First-principles data

With PET-OMat-S (machine-learned potential), we obtain for HfCu2Ni (space group Pmn2_1, No. 31) a volume of 13.7 Å³ per atom. With r2SCAN+D3(BJ), we obtain for VSe2H (space group R3m) a volume of 14.9 Å³ per atom. With DFT-PBEsol, we obtain for Mn5NiCo4 (space group P4/mmm, No. 123) a volume of 11.3 Å³ per atom. Calculations on Mg4Zn3 (space group P6_3/m, No. 176) with MACE-MPA-0 (machine-learned potential) yield a volume of 18.7 Å³ per atom. Calculations on Mg4NiAu2 (space group R-3m, No. 166) with PET-OMat-S (machine-learned potential) yield a volume of 18.4 Å³ per atom. With DFT-r2SCAN, we obtain for Sr2GaSiN (space group P2_1/m, No. 11) a volume of 23.2 Å³ per atom. Calculations on AgGa2Al3 (space group C2/m, No. 12) with PET-OMAD-S (machine-learned potential) yield a volume of 16.5 Å³ per atom. With DFT-HSE06, we obtain for MgZn3STe3 (space group Amm2) a volume of 27.7 Å³ per atom. Calculations on Bi2Te2Se (space group P2_1/m, No. 11) with DFT-r2SCAN yield a volume of 34.1 Å³ per atom. With HSE06+D3, we obtain for NbSe2I2 (space group C2/m, No. 12) a volume of 30.5 Å³ per atom. Calculations on ordered CdSnS1.5Te0.5 (space group P4mm, No. 99) with DFT-PBEsol yield a volume of 23.7 Å³ per atom. With DFT-r2SCAN, we obtain for CeTeCl (space group P4/nmm) a volume of 28.0 Å³ per atom.